Calculated properties

- Ru2Mn3O10 in P42/mnm, No. 136: r2SCAN+U net moment 0.00 μB/atom